* hydroxylated α-Al2O3(0001), with 15.3 bridging OH per nm², band of the Hf-O stretch of O bonded to two Al and Hf (mixed with the skeletal bend at Al bonded to six O; Al-O stretch of O bonded to two Al and Hf; one mode per cell) at the reacting site after the step O-HfCl3* + H2O → O-HfCl2(OH)* + HCl (earlier: HfCl4 binds at O-H and loses Cl as HCl), 1.4 nm² cell: DFT (PBEsol) (remark: the product may have lower forms) mean length of the stretching bonds 1.978 Å
* Q³ α-cristobalite SiO2(101) surface (4.9 SiOH nm⁻²), band of the Si-O stretch of OH bonded to Si (mixed with the motion of the slab's own bonds; one mode per cell) at the reacting site after the step Mo(CO)6 → Mo(CO)5* + CO, 1.6 nm² supercell: rev-vdW-DF2 (remark: the product may have lower forms) mean length of the stretching bonds 1.632 Å
* β-Si3N4(0001) with 6.0 NH2/nm² and 6.0 NH/nm², band of the symmetric N-H stretch of NH2 bonded to Si (2 modes per cell) at the reacting site after the step N-H* + Hf(NEtMe)4 → N-Hf(NEtMe)3* + HNEtMe, 1.5 nm² supercell: r2SCAN+rVV10 (remark: the product may have lower forms) mean length of the stretching bonds 1.012 Å, Cartesian force constant between the bond's two atoms (along the bond) 41.5 eV/Å²
* Si(100)-(2×1), with one H on each dimer atom, band of the symmetric C-H stretch of CH3 bonded to N (one mode per cell) at the reacting site after the step Si-H* + Hf(NEtMe)4 → Si-NEtMe* + HfH(NEtMe)3, 1.2 nm² cell: rev-vdW-DF2 (remark: the product may have lower forms) mean length of the stretching bonds 1.110 Å
* saturated AlN(10-10) with one Al–NH2 bond per topmost Al and one N–H bond per topmost N, band of the symmetric N-H stretch of weakly hydrogen-bonded NH2 bonded to Al and Hf (one mode per cell) at the reacting site after the step N-H* + Hf(NEtMe)4 → N-Hf(NEtMe)3* + HNEtMe, 0.9 nm² supercell: r2SCAN+rVV10 (remark: the product may have lower forms) mean length of the stretching bonds 1.022 Å, hydrogen-bond length from H to N 2.24 Å
* otherwise H-terminated Ge(001)-2×1, band of the antisymmetric Si-H stretch of SiH3 bonded to Ge (4 modes per cell) at the reacting site after the step Si2H6(g) → SiH3* + SiH3* (at the two atoms of one dimer (bare Ge and bare Ge)), 2.6 nm² supercell: DFT (PBEsol) (remark: the product may have lower forms) mean length of the stretching bonds 1.500 Å
* clean Si0.5Ge0.5(001)-2×1, band of the antisymmetric Ge-H stretch of GeH3 bonded to Si (one mode per cell) at the reacting site after the step GeH4(g) → GeH3* + H* (at the two atoms of one dimer (bare Si and bare Si)), 2.5 nm² supercell: DFT (PBEsol) (remark: the product may have lower forms) mean length of the stretching bonds 1.536 Å
* bare ruthenium (0001) substrate, band of the N-H stretch of NH bonded to N and two Ru (one mode per cell) at the reacting site after the step N2H4 → NHNH2* + H* (N2H4 dissociates at a bond to H), 1.0 nm² supercell: rev-vdW-DF2 (remark: the product may have lower forms) mean length of the stretching bonds 1.029 Å